Calculations on NaHgCl3 [Pnma] with r2SCAN+rVV10 yield an energy above hull of 46 meV/atom, a cohesive energy of 2.48 eV/atom, a density of 4.24 g/cm³ and a formation energy with spin-orbit coupling of -1.316 eV/atom.